Task: estimate the r2SCAN, for the best-conducting or the mean polarisation result for SnInIr [F-43m] (remark: above a zero of ε1 at 2.05 eV that is too damped to count).
Answer: energy of the lowest plasmon for the best-conducting or the mean polarisation 14.23 eV

Q: What does r2SCAN, for the best-conducting or the mean polarisation give for PbSc2Zr2O6 [I4/mmm]?
A: The energy of the lowest plasmon for the best-conducting or the mean polarisation is 13.65 eV.

Q: What does r2SCAN, for the best-conducting or the mean polarisation give for ThCaSe2 [R-3m]?
A: The energy of the lowest plasmon for the best-conducting or the mean polarisation is 1.87 eV.

Task: estimate the r2SCAN, for the best-conducting or the mean polarisation result for Rh4Ca3K9Si4 [P4/nmm].
Answer: energy of the lowest plasmon for the best-conducting or the mean polarisation 4.61 eV

Task: estimate the r2SCAN, for the best-conducting or the mean polarisation result for GaCaGe [P63/mmc].
Answer: energy of the lowest plasmon for the best-conducting or the mean polarisation 13.73 eV

Task: estimate the r2SCAN, for the best-conducting or the mean polarisation result for RhMg2Sr2 [P21/m].
Answer: energy of the lowest plasmon for the best-conducting or the mean polarisation 7.28 eV

Q: What does r2SCAN, for the best-conducting or the mean polarisation give for SnRu3C [Pm-3m]?
A: The energy of the lowest plasmon for the best-conducting or the mean polarisation is 21.35 eV.

Q: What does r2SCAN+rVV10, for the best-conducting or the mean polarisation give for Li2NiN [P6/mmm]?
A: The energy of the lowest plasmon for the best-conducting or the mean polarisation is 4.09 eV.

Task: estimate the r2SCAN, for the best-conducting or the mean polarisation result for TiLiO2 [I41/amd].
Answer: energy of the lowest plasmon for the best-conducting or the mean polarisation 2.42 eV

Q: What does r2SCAN+rVV10, for the best-conducting or the mean polarisation give for TaHgS2 [Pbcm]?
A: The energy of the lowest plasmon for the best-conducting or the mean polarisation is 1.60 eV.

Task: estimate the PBEsol, for the best-conducting or the mean polarisation result for ZrDy2S4 [Cmmm] (wavelength: 555, thickness: 200).
Answer: energy of the lowest plasmon for the best-conducting or the mean polarisation 1.72 eV

Task: estimate the r2SCAN, for the best-conducting or the mean polarisation result for Cu4NaSb2 [R-3m] (remark: above a zero of ε1 at 1.38 eV that is too damped to count).
Answer: energy of the lowest plasmon for the best-conducting or the mean polarisation 14.03 eV